First-principles data

formula & space group & functional & theoretical band gap [eV] \\
\hline
CaNiPtO4 & Imma & HSE06 & 2.62 \\